Calculated properties

Crystal & Space group & Case & Theory & Remark & Result \\
\hline
titanium trialuminide & No. 139 & - & r2SCAN & - & density of states within about 0.4 eV of the Fermi level 0.356 states/eV per atom \\
Zr2ZnSi & No. 38 & - & HISS & - & density of states within about 0.4 eV of the Fermi level 0.446 states/eV per atom \\
AuAg2 & No. 189 & lithium replacing gold (site 1 of 2), substituted fraction x = 1/9 & r2SCAN & - & density of states within about 0.4 eV of the Fermi level 0.257 states/eV per atom \\
L12 PdCu3 & - & niobium replacing copper, substituted fraction x = 1/24 & PBEsol & - & density of states within about 0.4 eV of the Fermi level 0.331 states/eV per atom \\
Sr2RuCoSi2 & No. 115 & - & r2SCAN-L & - & density of states within about 0.4 eV of the Fermi level 0.586 states/eV per atom \\
Hf4Ir3Cu & No. 25 & zinc replacing copper, substituted fraction x = 1/4 & r2SCAN & - & density of states within about 0.4 eV of the Fermi level 0.574 states/eV per atom \\
BaPd6Ge4 & No. 187 & - & r2SCAN & - & density of states within about 0.4 eV of the Fermi level 0.411 states/eV per atom \\
Ni2CuAl4 & No. 12 & palladium replacing nickel (site 2 of 2), doped with 25% palladium & optPBE-vdW & - & density of states within about 0.4 eV of the Fermi level 0.317 states/eV per atom \\
BaZn2Ga6 & No. 123 & - & HSEsol & doubtful & density of states within about 0.4 eV of the Fermi level 0.285 states/eV per atom \\
hexagonal zirconium monoxide & - & scandium replacing zirconium (6-fold site), doped with 11.1% scandium & r2SCAN & - & density of states within about 0.4 eV of the Fermi level 0.189 states/eV per atom \\
Ta2WGe6 & No. 21 & - & PBEsol & - & density of states within about 0.4 eV of the Fermi level 0.329 states/eV per atom \\
SrHf2N3 & No. 12 & phosphorus replacing nitrogen (4-fold site), substituted fraction x = 1/15 & r2SCAN+SOC & - & density of states within about 0.4 eV of the Fermi level 0.262 states/eV per atom \\
Mg3Pt12Bi & No. 123 & - & r2SCAN & - & density of states within about 0.4 eV of the Fermi level 0.641 states/eV per atom \\
D022 niobium trialuminide & - & scandium replacing niobium, doped with 20% scandium & TM & - & density of states within about 0.4 eV of the Fermi level 0.293 states/eV per atom \\
ordered ScAs0.5Sb0.5 & No. 12 & - & optB88-vdW & - & density of states within about 0.4 eV of the Fermi level 0.213 states/eV per atom \\
Pd2Au5Ag2 & No. 12 & - & SOGGA & - & density of states within about 0.4 eV of the Fermi level 0.326 states/eV per atom \\
RuIr6Ga & No. 123 & cobalt replacing ruthenium, substituted fraction x = 1/4 & PBEsol & - & density of states within about 0.4 eV of the Fermi level 0.787 states/eV per atom; spin polarisation near the Fermi level 2.76 %; net spin moment of the cell 1.766 μB; largest spin moment on one atom 1.436 μB \\
MgTaRu2 & Fm-3m & Hf substituting for Ta, 25% Hf & HSE06 & - & density of states within about 0.4 eV of the Fermi level 0.549 states/eV per atom \\
BaTiH4 & No. 166 & neutral hydrogen vacancy (9-fold site), calculated in a cell of 42 atoms & HISS & doubtful: the cells may differ in a second way, such as a distortion that only some of them made, so their differences needn't come from the stated change & density of states within about 0.4 eV of the Fermi level 0.215 states/eV per atom \\
YMnCo4 & No. 216 & cadmium replacing manganese, substituted fraction x = 1/4 & rev-vdW-DF2 & - & density of states within about 0.4 eV of the Fermi level 1.143 states/eV per atom; spin polarisation near the Fermi level -64.07 %; net spin moment of the cell 32.92 μB; largest spin moment on one atom 3.627 μB \\
delta-AuSn & P63/mmc & - & r2SCAN & - & density of states within about 0.4 eV of the Fermi level 0.306 states/eV per atom \\
YPdSn & P31m & - & PBEsol & - & density of states within about 0.4 eV of the Fermi level 0.402 states/eV per atom \\
Ti3VC2N2 & No. 123 & - & HSE06 & - & density of states within about 0.4 eV of the Fermi level 0.334 states/eV per atom \\
Pd2GeSi & P4mm & Pt substituting for Pd (10-fold site), 1 in 16 & r2SCAN & - & density of states within about 0.4 eV of the Fermi level 0.253 states/eV per atom \\
L12 TiPt3 & - & cerium replacing titanium, substituted fraction x = 1/8 & HSE06 & - & density of states within about 0.4 eV of the Fermi level 0.434 states/eV per atom \\
Mg3RhPd2Ga3 & P-62m & neutral Mg vacancy, 27-atom cell & HSE06 & doubtful: the cells may differ in a second way, such as a distortion that only some of them made, so their differences needn't come from the stated change & density of states within about 0.4 eV of the Fermi level 0.278 states/eV per atom \\
NbCo2Al3 & No. 123 & neutral cobalt vacancy, calculated in a cell of 24 atoms & PBEsol & - & density of states within about 0.4 eV of the Fermi level 0.531 states/eV per atom \\
Nb2WTiSi4 & No. 25 & - & r2SCAN+SOC & - & density of states within about 0.4 eV of the Fermi level 0.476 states/eV per atom \\
Sc8Ru2Al & No. 8 & tungsten replacing scandium (5-fold site), substituted fraction x = 1/24 & OFR2 & doubtful: the average over energy may be far from the value at the Fermi level itself, and can even change the other way & density of states within about 0.4 eV of the Fermi level 0.808 states/eV per atom \\
tantalum disilicide & No. 151 & titanium replacing silicon, substituted fraction x = 1/18 & r2SCAN+SOC & - & density of states within about 0.4 eV of the Fermi level 0.312 states/eV per atom \\
Hf2Ni12Si7 & P-3 & As substituting for Si (6-fold site), 1 in 14 & PBEsol & doubtful: the average over energy may be far from the value at the Fermi level itself, and can even change the other way & density of states within about 0.4 eV of the Fermi level 0.516 states/eV per atom \\
Hf3WPd4Si4 & No. 6 & - & HSE12 & - & density of states within about 0.4 eV of the Fermi level 0.285 states/eV per atom \\